DFT results

trigonal Si₃N₄ (No. 159) (α-Si3N4-type structure, in tension along [10-10], other stresses relaxed) was studied in r2SCAN, where its transverse strain along [12̄10] at 15% tensile strain equals -3.1 %, its transverse strain along [12̄10] at 17.5% tensile strain equals -3.3 % and its transverse strain along [12̄10] at 18.8% tensile strain equals -3.2 %.